First-principles data

We ran HSE06 hybrid DFT on tetragonal MnRe₃Ga₄Si₄ (No. 107) (remark: doubtful: it includes the strain energy of another functional's geometry) and found that its mixing enthalpy with respect to P4/nmm ReGaSi and P4/nmm MnGaSi is 6.538 meV/atom.